Relaxed structures from a DFT study of Ir on Si's site at the Lomer edge dislocation in Si (Fd-3m)

They can include metastable forms and reference structures, such as a clean host or a free molecule. Learned potentials proposed many of the starting structures, and made any amorphous part.

The defect in the dipole's cell (IrSi559, net moment 1 μB), relaxed in r2SCAN:
560
Lattice="19.118 -19.3038 -1.9265 19.1181 19.3038 1.9234 0 0 15.3992" pbc="T T T"
Si 19.2 -17.25 -0.002
Si 21.217 -15.866 -0.002
Si 17.391 -15.842 -0.003
Si 15.892 -11.684 -0.001
Si 19.633 -11.734 0.003
Si 23.47 -11.732 -0.001
Si 12.126 -11.564 -0.002
Si 25.448 -10.368 -0.001
Si 10.195 -10.298 -0.002
Si 14.048 -10.298 -0.001
Si 17.781 -10.321 -0.001
Si 21.554 -10.341 0.001
Si 8.272 -6.475 0
Si 12.112 -6.474 -0.001
Si 15.822 -6.311 0
Si 19.525 -6.195 -0.001
Si 23.391 -6.166 -0.001
Si 27.341 -6.037 0
Si 31.267 -6.023 -0.007
Si 10.192 -5.24 -0.001
Si 6.489 -5.025 0
Si 13.895 -5.024 -0.001
Si 17.573 -4.816 -0.001
Si 21.389 -4.807 -0.001
Si 25.281 -4.74 -0.001
Si 33.32 -4.709 -0.021
Si 29.298 -4.573 -0.004
Si 9.002 -1.245 -0.001
Si 11.383 -1.245 0
Si 5.412 -0.766 0
Si 14.974 -0.764 -0.001
Si 1.542 -0.708 -0.002
Si 18.844 -0.709 -0.001
Si 22.716 -0.668 -0.001
Si 35.903 -0.662 -0.009
Si 26.657 -0.549 -0.004
Si 18.849 -18.592 1.923
Si 17.58 -14.488 1.923
Si 21.396 -14.497 1.923
Si 19.532 -13.107 1.923
Si 23.396 -13.136 1.922
Si 15.825 -12.997 1.924
Si 10.193 -9.018 1.924
Si 14.047 -9.013 1.924
Si 17.78 -8.985 1.924
Si 21.551 -8.951 1.923
Si 25.447 -8.933 1.924
Si 29.312 -8.92 1.922
Si 8.262 -7.751 1.925
Si 12.123 -7.75 1.924
Si 15.89 -7.625 1.924
Si 19.624 -7.562 1.923
Si 23.468 -7.566 1.924
Si 27.371 -7.482 1.924
Si 10.192 -3.994 1.924
Si 6.582 -3.723 1.924
Si 13.803 -3.723 1.924
Si 17.385 -3.459 1.923
Si 21.211 -3.436 1.923
Si 25.158 -3.341 1.923
Si 33.46 -3.333 1.917
Si 29.309 -3.108 1.917
Si 8.504 -2.478 1.924
Si 11.881 -2.479 1.924
Si 4.986 -2.099 1.925
Si 15.398 -2.098 1.923
Si 19.194 -2.053 1.924
Si 23.051 -2.02 1.923
Si 35.568 -2.013 1.918
Si 27.053 -1.895 1.922
Si 31.566 -1.89 1.9
Si 7.94 1.896 1.924
Si 12.448 1.896 1.924
Si 3.94 2.022 1.924
Si 16.448 2.023 1.924
Si 20.305 2.055 1.924
Si 24.101 2.097 1.924
Si 34.522 2.095 1.916
Si 27.623 2.473 1.92
Si 31.004 2.47 1.925
Si 10.194 3.113 1.924
Si 6.045 3.344 1.924
Si 14.342 3.345 1.924
Si 18.289 3.439 1.924
Si 22.115 3.461 1.924
Si 25.701 3.717 1.923
Si 32.924 3.717 1.92
Si 29.315 3.985 1.92
Si 8.258 7.487 1.925
Si 12.131 7.488 1.924
Si 16.036 7.575 1.924
Si 19.878 7.565 1.924
Si 23.614 7.619 1.922
Si 27.388 7.732 1.917
Si 10.194 8.931 1.924
Si 14.056 8.941 1.923
Si 17.954 8.961 1.924
Si 21.725 8.983 1.922
Si 25.463 8.999 1.919
Si 23.681 12.99 1.924
Si 19.972 13.113 1.922
Si 16.099 13.159 1.913
Si 18.109 14.507 1.918
Si 21.928 14.486 1.923
Si 19.2 -17.25 3.849
Si 21.217 -15.867 3.847
Si 17.391 -15.842 3.849
Si 15.892 -11.684 3.849
Si 19.632 -11.735 3.843
Si 23.469 -11.733 3.846
Si 25.447 -10.369 3.847
Si 14.048 -10.298 3.849
Si 17.781 -10.321 3.848
Si 21.553 -10.342 3.845
Si 8.272 -6.475 3.849
Si 12.113 -6.474 3.849
Si 15.823 -6.311 3.848
Si 19.527 -6.195 3.848
Si 23.394 -6.164 3.848
Si 27.348 -6.031 3.847
Si 31.272 -6.028 3.847
Si 10.192 -5.24 3.849
Si 6.49 -5.025 3.849
Si 13.895 -5.024 3.849
Si 17.574 -4.816 3.848
Si 21.391 -4.806 3.848
Si 25.285 -4.738 3.848
Si 33.331 -4.731 3.847
Si 29.311 -4.565 3.847
Si 9.002 -1.245 3.849
Si 11.383 -1.245 3.849
Si 5.411 -0.766 3.849
Si 14.974 -0.764 3.848
Si 1.54 -0.709 3.849
Si 18.845 -0.709 3.849
Si 22.717 -0.667 3.848
Si 35.903 -0.665 3.847
Si 26.66 -0.546 3.848
Si 31.961 -0.543 3.847
Si 7.546 0.545 3.849
Si 12.84 0.545 3.849
Si 3.604 0.668 3.849
Si 16.781 0.669 3.849
Si 20.654 0.711 3.848
Si 24.526 0.764 3.848
Si 34.096 0.769 3.847
Si 28.12 1.241 3.847
Si 30.501 1.239 3.848
Si 10.194 4.575 3.849
Si 6.171 4.742 3.849
Si 14.217 4.743 3.849
Si 18.109 4.811 3.849
Si 21.925 4.818 3.849
Si 25.608 5.019 3.848
Si 33.017 5.018 3.847
Si 29.315 5.231 3.847
Si 8.232 6.038 3.849
Si 12.156 6.04 3.849
Si 16.108 6.172 3.849
Si 19.973 6.199 3.85
Si 23.681 6.308 3.848
Si 27.394 6.465 3.848
Si 31.234 6.466 3.847
Si 21.723 10.32 3.848
Si 25.462 10.282 3.848
Si 14.055 10.379 3.847
Si 17.949 10.358 3.846
Si 19.878 11.745 3.847
Si 23.617 11.674 3.847
Si 12.129 11.831 3.846
Si 16.03 11.751 3.843
Si 22.117 15.843 3.848
Si 18.29 15.873 3.847
Si 20.309 17.252 3.847
Si 12.126 -11.564 3.85
Si 18.851 -18.59 5.775
Si 17.595 -14.472 5.762
Si 21.4 -14.494 5.771
Si 19.542 -13.097 5.767
Si 23.399 -13.134 5.771
Si 15.828 -12.996 5.774
Si 10.193 -9.016 5.774
Si 14.048 -9.012 5.773
Si 17.781 -8.985 5.773
Si 21.55 -8.954 5.771
Si 25.446 -8.934 5.77
Si 29.311 -8.921 5.773
Si 8.262 -7.75 5.774
Si 12.124 -7.749 5.774
Si 15.891 -7.624 5.773
Si 19.624 -7.562 5.772
Si 23.467 -7.568 5.771
Si 27.37 -7.483 5.77
Si 10.192 -3.994 5.774
Si 6.582 -3.723 5.774
Si 13.803 -3.723 5.774
Si 17.385 -3.46 5.773
Si 21.211 -3.436 5.773
Si 25.158 -3.341 5.773
Si 33.46 -3.333 5.778
Si 29.309 -3.108 5.778
Si 8.504 -2.479 5.774
Si 11.88 -2.479 5.774
Si 4.986 -2.099 5.774
Si 15.398 -2.098 5.773
Si 19.194 -2.053 5.773
Si 23.051 -2.021 5.773
Si 35.567 -2.014 5.775
Si 27.053 -1.895 5.773
Si 31.566 -1.89 5.795
Si 7.94 1.896 5.774
Si 12.447 1.896 5.774
Si 3.94 2.022 5.774
Si 16.448 2.023 5.774
Si 20.305 2.055 5.773
Si 24.101 2.097 5.773
Si 34.522 2.096 5.778
Si 27.623 2.473 5.775
Si 31.004 2.47 5.77
Si 10.194 3.113 5.774
Si 6.045 3.344 5.774
Si 14.342 3.345 5.774
Si 18.288 3.439 5.774
Si 22.115 3.46 5.774
Si 25.701 3.717 5.773
Si 32.924 3.717 5.775
Si 29.315 3.985 5.775
Si 8.258 7.487 5.774
Si 12.131 7.489 5.774
Si 16.035 7.577 5.774
Si 19.874 7.57 5.774
Si 23.613 7.619 5.775
Si 27.387 7.732 5.778
Si 10.194 8.933 5.774
Si 14.056 8.944 5.774
Si 17.949 8.968 5.774
Si 21.724 8.984 5.774
Si 25.462 9 5.776
Si 29.313 9.006 5.773
Si 23.681 12.99 5.772
Si 16.107 13.147 5.774
Si 19.974 13.112 5.773
Si 18.11 14.504 5.773
Si 21.929 14.486 5.772
Si 19.212 -17.242 7.696
Si 21.226 -15.863 7.696
Si 17.421 -15.814 7.687
Si 15.894 -11.682 7.698
Si 19.632 -11.735 7.696
Si 23.47 -11.732 7.696
Si 12.127 -11.559 7.699
Si 25.448 -10.368 7.696
Si 10.195 -10.296 7.699
Si 14.05 -10.295 7.698
Si 17.783 -10.32 7.698
Si 21.553 -10.342 7.696
Si 8.272 -6.475 7.699
Si 12.112 -6.474 7.698
Si 15.822 -6.312 7.698
Si 19.525 -6.196 7.697
Si 23.39 -6.167 7.696
Si 27.341 -6.038 7.694
Si 31.267 -6.023 7.702
Si 10.192 -5.239 7.699
Si 6.489 -5.025 7.699
Si 13.895 -5.024 7.698
Si 17.574 -4.816 7.698
Si 21.388 -4.807 7.697
Si 25.28 -4.741 7.696
Si 33.32 -4.71 7.716
Si 29.297 -4.574 7.698
Si 9.002 -1.245 7.698
Si 11.383 -1.245 7.699
Si 5.412 -0.766 7.699
Si 14.973 -0.764 7.698
Si 1.542 -0.708 7.7
Si 18.844 -0.709 7.698
Si 22.716 -0.668 7.698
Si 35.903 -0.663 7.702
Si 26.656 -0.549 7.699
Si 7.546 0.545 7.699
Si 12.84 0.545 7.698
Si 3.606 0.669 7.7
Si 16.781 0.669 7.698
Si 20.653 0.711 7.698
Si 24.526 0.763 7.697
Si 34.099 0.776 7.715
Si 28.118 1.237 7.699
Si 30.499 1.236 7.693
Si 10.195 4.575 7.698
Si 6.173 4.743 7.698
Si 14.218 4.743 7.699
Si 18.11 4.81 7.698
Si 21.927 4.817 7.698
Si 25.612 5.014 7.702
Si 33.019 5.017 7.701
Si 29.328 5.214 7.71
Si 8.234 6.039 7.698
Si 12.156 6.04 7.698
Si 16.109 6.172 7.699
Si 19.975 6.199 7.698
Si 23.684 6.306 7.7
Si 27.403 6.453 7.706
Si 31.236 6.466 7.7
Si 21.721 10.321 7.698
Si 25.458 10.289 7.698
Si 14.055 10.379 7.7
Si 17.949 10.359 7.702
Si 19.877 11.746 7.7
Si 23.614 11.678 7.698
Si 12.129 11.831 7.702
Si 16.03 11.752 7.705
Si 22.117 15.843 7.698
Si 18.29 15.873 7.7
Si 20.309 17.252 7.699
Si 31.964 -0.542 7.754
Si 18.867 -18.582 9.623
Si 17.594 -14.474 9.623
Si 21.4 -14.493 9.622
Si 19.541 -13.098 9.623
Si 23.4 -13.133 9.622
Si 15.829 -12.995 9.623
Si 10.194 -9.015 9.624
Si 14.049 -9.012 9.623
Si 17.781 -8.985 9.623
Si 21.55 -8.954 9.622
Si 25.445 -8.934 9.621
Si 29.31 -8.922 9.622
Si 8.262 -7.75 9.624
Si 12.125 -7.749 9.624
Si 15.891 -7.624 9.623
Si 19.624 -7.562 9.623
Si 23.466 -7.568 9.622
Si 27.369 -7.484 9.621
Si 10.192 -3.994 9.624
Si 6.582 -3.723 9.624
Si 13.802 -3.723 9.623
Si 17.383 -3.46 9.623
Si 21.206 -3.438 9.622
Si 25.146 -3.345 9.621
Si 29.28 -3.115 9.621
Si 8.504 -2.478 9.623
Si 11.881 -2.479 9.624
Si 4.987 -2.099 9.625
Si 15.397 -2.098 9.623
Si 19.191 -2.053 9.623
Si 23.045 -2.023 9.622
Si 35.564 -2.003 9.635
Si 27.039 -1.906 9.622
Si 7.943 1.896 9.623
Si 12.448 1.896 9.623
Si 3.946 2.023 9.623
Si 16.449 2.023 9.623
Si 20.306 2.055 9.623
Si 24.103 2.094 9.624
Si 34.572 2.128 9.618
Si 31.032 2.434 9.624
Si 27.632 2.46 9.632
Si 10.195 3.113 9.623
Si 6.049 3.345 9.623
Si 14.343 3.345 9.624
Si 18.289 3.439 9.623
Si 22.117 3.46 9.623
Si 25.708 3.71 9.627
Si 32.936 3.711 9.627
Si 29.334 3.96 9.64
Si 8.258 7.486 9.623
Si 12.131 7.488 9.623
Si 16.035 7.575 9.624
Si 19.878 7.565 9.623
Si 23.613 7.62 9.623
Si 27.385 7.738 9.624
Si 10.194 8.931 9.624
Si 14.056 8.941 9.624
Si 17.954 8.961 9.623
Si 21.724 8.984 9.623
Si 25.46 9.003 9.623
Si 23.68 12.992 9.623
Si 19.971 13.113 9.625
Si 16.099 13.159 9.635
Si 18.108 14.507 9.628
Si 21.927 14.487 9.624
Si 33.443 -3.296 9.658
Si 31.505 -1.854 9.745
Si 19.213 -17.242 11.549
Si 21.227 -15.862 11.548
Si 15.894 -11.682 11.548
Si 19.632 -11.735 11.549
Si 23.47 -11.732 11.547
Si 12.127 -11.559 11.548
Si 25.448 -10.368 11.547
Si 10.195 -10.296 11.548
Si 14.05 -10.295 11.549
Si 17.783 -10.32 11.548
Si 21.553 -10.342 11.548
Si 8.272 -6.475 11.549
Si 12.112 -6.474 11.549
Si 15.822 -6.312 11.549
Si 19.525 -6.196 11.548
Si 23.389 -6.167 11.547
Si 27.338 -6.04 11.547
Si 31.265 -6.024 11.547
Si 10.192 -5.239 11.549
Si 6.49 -5.024 11.549
Si 13.895 -5.024 11.549
Si 17.573 -4.816 11.548
Si 21.387 -4.807 11.548
Si 25.278 -4.741 11.547
Si 33.335 -4.737 11.547
Si 29.289 -4.572 11.547
Si 9.003 -1.246 11.548
Si 11.384 -1.246 11.549
Si 5.416 -0.766 11.549
Si 14.973 -0.764 11.548
Si 1.55 -0.706 11.549
Si 18.843 -0.709 11.548
Si 22.712 -0.67 11.548
Si 26.646 -0.557 11.547
Si 35.909 -0.635 11.546
Ir 32.081 -0.505 11.546
Si 7.549 0.545 11.549
Si 12.84 0.546 11.548
Si 3.612 0.67 11.549
Si 16.78 0.669 11.548
Si 20.652 0.71 11.548
Si 24.522 0.759 11.548
Si 34.122 0.833 11.547
Si 30.543 1.146 11.547
Si 28.131 1.209 11.547
Si 10.195 4.575 11.549
Si 6.173 4.743 11.548
Si 14.218 4.743 11.549
Si 18.111 4.81 11.548
Si 21.928 4.816 11.548
Si 25.61 5.016 11.547
Si 33.019 5.02 11.547
Si 29.324 5.228 11.547
Si 8.234 6.038 11.548
Si 12.156 6.039 11.549
Si 16.109 6.171 11.549
Si 19.975 6.197 11.548
Si 23.683 6.307 11.548
Si 27.398 6.46 11.547
Si 31.239 6.47 11.547
Si 21.723 10.321 11.548
Si 25.458 10.288 11.547
Si 14.055 10.377 11.549
Si 17.953 10.352 11.548
Si 16.035 11.741 11.549
Si 19.878 11.744 11.549
Si 23.615 11.678 11.547
Si 22.117 15.845 11.548
Si 20.309 17.254 11.55
Si 17.421 -15.814 11.559
Si 12.126 11.829 11.551
Si 18.286 15.88 11.552
Si 31.506 -1.852 13.349
Si 33.443 -3.296 13.436
Si 18.851 -18.59 13.47
Si 17.596 -14.471 13.484
Si 21.401 -14.493 13.474
Si 19.543 -13.096 13.479
Si 23.4 -13.133 13.473
Si 15.828 -12.996 13.472
Si 10.193 -9.016 13.474
Si 14.048 -9.012 13.474
Si 17.78 -8.985 13.474
Si 21.55 -8.953 13.473
Si 25.445 -8.934 13.473
Si 29.31 -8.922 13.472
Si 8.262 -7.75 13.474
Si 12.124 -7.749 13.474
Si 15.891 -7.624 13.474
Si 19.624 -7.562 13.473
Si 23.466 -7.568 13.473
Si 27.37 -7.483 13.473
Si 10.192 -3.994 13.474
Si 6.582 -3.723 13.474
Si 13.802 -3.723 13.474
Si 17.383 -3.46 13.473
Si 21.205 -3.437 13.473
Si 25.146 -3.345 13.473
Si 29.28 -3.114 13.472
Si 8.504 -2.478 13.473
Si 11.88 -2.479 13.474
Si 4.987 -2.099 13.474
Si 15.397 -2.098 13.473
Si 19.191 -2.053 13.473
Si 23.045 -2.023 13.473
Si 35.565 -2.003 13.458
Si 27.039 -1.905 13.473
Si 7.943 1.896 13.474
Si 12.448 1.896 13.474
Si 3.946 2.023 13.474
Si 16.449 2.023 13.473
Si 20.307 2.054 13.473
Si 24.104 2.094 13.472
Si 34.572 2.129 13.476
Si 31.032 2.434 13.47
Si 27.632 2.46 13.462
Si 10.195 3.113 13.474
Si 6.05 3.345 13.474
Si 14.343 3.344 13.474
Si 18.29 3.439 13.473
Si 22.118 3.459 13.473
Si 25.709 3.71 13.468
Si 32.935 3.711 13.467
Si 29.333 3.96 13.454
Si 8.258 7.486 13.474
Si 12.13 7.488 13.474
Si 16.036 7.574 13.474
Si 19.878 7.565 13.473
Si 23.614 7.62 13.472
Si 27.385 7.738 13.471
Si 10.193 8.931 13.474
Si 14.056 8.941 13.473
Si 17.953 8.961 13.473
Si 21.724 8.984 13.473
Si 25.46 9.003 13.472
Si 23.681 12.992 13.472
Si 16.108 13.142 13.474
Si 19.973 13.112 13.473
Si 18.11 14.504 13.473
Si 21.928 14.487 13.473
Si 31.964 -0.542 15.34
Si 7.546 0.545 15.399
Si 12.84 0.546 15.399
Si 3.606 0.669 15.399
Si 16.781 0.669 15.398
Si 20.654 0.711 15.398
Si 24.526 0.763 15.399
Si 34.1 0.776 15.377
Si 28.119 1.236 15.395
Si 30.499 1.236 15.402
Si 10.195 4.575 15.399
Si 6.173 4.743 15.399
Si 14.218 4.743 15.399
Si 18.111 4.81 15.398
Si 21.928 4.816 15.398
Si 25.612 5.013 15.393
Si 33.019 5.017 15.393
Si 29.328 5.214 15.383
Si 8.234 6.038 15.399
Si 12.156 6.039 15.399
Si 16.109 6.171 15.399
Si 19.976 6.197 15.398
Si 23.684 6.305 15.395
Si 27.404 6.453 15.389
Si 31.236 6.466 15.394
Si 21.723 10.32 15.397
Si 25.458 10.289 15.397
Si 14.055 10.377 15.398
Si 17.953 10.352 15.399
Si 16.035 11.741 15.398
Si 19.878 11.744 15.398
Si 23.615 11.678 15.397
Si 12.127 11.829 15.396
Si 22.117 15.844 15.398
Si 18.286 15.88 15.394
Si 20.31 17.253 15.396
